Q: What does PBE give for half-Heusler TiPtGe (110) (6.4 Å thick film)?
A: The E_surf is 1.90 J/m2.